GGA-PBEsol gives the band of the antisymmetric deformation of GeH3 bonded to Si (one mode per cell) at the reacting site after the step Ge2H6(g) → GeH3* + GeH3* (at neighbouring atoms of two dimers in one row (bare Si and bare Ge)) on (2×1) Si(001) with H termination everywhere else (A_cell = 2.4 nm²) (remark: the product may have lower forms) a vibrational frequency in the harmonic approximation of 844 cm⁻¹.
r2SCAN+rVV10 gives the band of the umbrella of CH3 bonded to Si (2 modes per cell) at the reacting site after the step O-H* + SiMe3Cl → O-SiMe2Cl* + CH4 on (101)-oriented alpha-cristobalite SiO₂ with 4.9 Q3 Si-OH surface sites per nm² (A_cell = 1.6 nm²) (remark: such values missed their lab check in r2SCAN+rVV10; the product may have lower forms) an intensity-weighted average harmonic wavenumber of 1279 cm⁻¹ and a harmonic frequency of the deuterated isotopologue (D replacing H) of 1019 cm⁻¹.
PBEsol at r2SCAN's lattice predicts that a germanium–hydrogen defect pair (Ge_Si–Hᵢ) in beta-Si₃N₄ [P6₃/m] (charge -1, Cs symmetry, local vibrational mode: the 2nd highest of 2, a bend or wag of H across its bond to N) (remark: may lie within the host's longitudinal optical band) has a vibrational frequency in the harmonic approximation of 1134 cm⁻¹.
GGA-PBEsol gives the band of the bend of OH bonded to two Hf (the 2nd highest in wavenumber of 5 such; 2 modes per cell) on amorphous HfO2 with 6.7 OH per nm² (1.2 nm² cell) (remark: such values missed their lab check in r2SCAN+rVV10; one small patch, and a learned potential made the glass) an intensity-weighted average harmonic wavenumber of 950 cm⁻¹.